Calculated properties

cubic La2O3
functional: GW (G0W0@r2SCAN)
calculated min. direct gap: 5.44 eV
calculated band gap including spin-orbit coupling: 5.27 eV
calculated SOC-corrected minimum direct gap: 5.38 eV
lab value: La2O3 (C-form, Ia-3): optical gap 5.6 eV (film, onset of strong absorption, UV absorption edge)